r²SCANh predicts that KO5TaTi in Pnma, #62 has a ΔE_f of -3.1 eV per atom.

DFT-HSE06 gives BrI2OW in C2/m, #12 a ΔE_f of -0.8 eV per atom.

r²SCAN+rVV10 predicts that C5Y4 in Pbam, #55 has a ΔE_f of -0.5 eV per atom.

r²SCAN+rVV10 predicts that As2O7Tl4 in P-3m1, #164 has a ΔE_f of -1.2 eV per atom.

As measured, CaMg(CO3)2 (R-3) has a formation enthalpy of -2326.3 kJ/mol (dolomite, 298 K). r²SCAN+rVV10 gives dolomite calcium magnesium carbonate in R-3, #148 a ΔE_f of -2.4 eV per atom.

DFT-r2SCAN gives SrLa4Ni6In11 in Cmmm a ΔE_f of -0.5 eV per atom.

r²SCAN+rVV10 predicts that BiSnTe3 in R3m, #160 has a ΔE_f of -0.2 eV per atom.

r²SCANh gives alumotantite (aluminium tantalate) a ΔE_f of -3.2 eV per atom.

HSE06+D3 gives AgS2Sc in R3m, #160 a ΔE_f of -1.4 eV per atom.

DFT-r2SCAN gives CHf4O in P21/c, #14 a ΔE_f of -1.3 eV per atom.

r²SCAN+rVV10 gives NaNd3Te4 in P63/mmc, #194 a ΔE_f of -1.6 eV per atom.

DFT-r2SCAN predicts that D03 Fe3Co in Fm-3m has a ΔE_f of -0.1 eV per atom.

DFT-r2SCAN predicts that ClCuO2Sr2 in R-3m, #166 has a ΔE_f of -2.4 eV per atom.

DFT-r2SCAN predicts that Al2CuTc in P4/mmm, #123 has a ΔE_f of -0.4 eV per atom.

DFT-r2SCAN gives PrHg6 in P4/mmm a ΔE_f of -0.3 eV per atom.

DFT-r2SCAN gives alpha-AsRh2 a ΔE_f of -0.5 eV per atom.

DFT-r2SCAN predicts that Hg3Sr4Tl in I4/mmm, #139 has a ΔE_f of -0.6 eV per atom.

r²SCAN+U predicts that NiO6SeZn2 in C2/c, #15 has a ΔE_f of -1.2 eV per atom.

r²SCAN0 gives Tl4Ca3O9 in Cm a ΔE_f of -1.7 eV per atom.

DFT-r2SCAN gives Ru2Si3 in Pbcn a ΔE_f of -0.6 eV per atom.

DFT-HSE06 predicts that ScVO2(TeO3)2 in P21/c has a ΔE_f of -2.0 eV per atom.

DFT-r2SCAN predicts that Ag2HfIn in Fm-3m, #225 has a ΔE_f of 0.0 eV per atom.

HSE06+D3 predicts that Ag2CdS3SeSn in P1, #1 has a ΔE_f of -0.4 eV per atom.

DFT-r2SCAN gives K2Mg3P4Si in Ibam, #72 a ΔE_f of -0.7 eV per atom.

DFT-HSE06 predicts that AgAsGa2Se2 in I-4m2, #119 has a ΔE_f of -0.5 eV per atom.

r²SCANh gives HgO4Sc2 in Fd-3m, #227 a ΔE_f of -2.9 eV per atom.

r²SCANh gives BKMgO3 in P213, #198 a ΔE_f of -2.6 eV per atom.

DFT-r2SCAN gives CuGa2Rh in Cmme, #67 a ΔE_f of -0.5 eV per atom.

DFT-r2SCAN gives Zr5CrSb2 in I4/mcm a ΔE_f of -0.5 eV per atom.

r²SCAN+U gives CuMgO7P2 in P-1, #2 a ΔE_f of -2.4 eV per atom.

DFT-r2SCAN gives Al5ScTi2 in P4/mmm, #123 a ΔE_f of -0.4 eV per atom.

Experiment gives Zn(N3)2 (phase not stated) a formation enthalpy of 50.8 kcal/mol. r²SCANh predicts that Zn(N3)2 in C2 has a ΔE_f of 0.4 eV per atom.